{"compound": "hexagonal ordered W0.5Mo0.5S2", "space_group": "P-6m2", "method": "HSE06", "assured HSE06 hole DOS effective mass [m_e]": 0.84, "in-plane ⟨mh*⟩ (HSE06) [m_e]": 0.99}